Q: What does HSE06 give for LaY2NO2 (P-3m1) (remark: doubtful: it includes the strain energy of another functional's geometry)?
A: The formation energy is -2.61 eV per atom.

Task: estimate the PBEsol result for TiNb2Al (P42/mmc).
Answer: formation energy -0.20 eV per atom

Task: estimate the PET-OMat-S (machine-learned potential) result for CuNbGe (I4/mmm).
Answer: formation energy -0.27 eV per atom

Q: What does RPA@r2SCAN give for Sb2S2Te (R3m)?
A: The formation energy is -0.24 eV per atom.